Computed values

Calculations on InGa$_{4}$As$_{5}$ (I-4m2) with DFT-PBEsol yield an elastic stiffness coefficient c$_{44}$ of 48.51 GPa, an isotropic Poisson ratio (VRH) of 0.256, a calculated Vickers hardness (empirical relation) of 5.810 GPa, a polycrystalline P-wave velocity of 4.666 km/s, a v$_{t}$ (polycrystal) of 2.674 km/s and a Debye temperature from elastic constants of 307.9 K.
With DFT-PBEsol, we obtain for Hf$_{6}$Nb$_{2}$CrIn$_{3}$ (Cmmm) a polycrystalline P-wave velocity of 4.099 km/s, a v$_{t}$ (polycrystal) of 2.175 km/s and a Debye temperature from elastic constants of 267.9 K.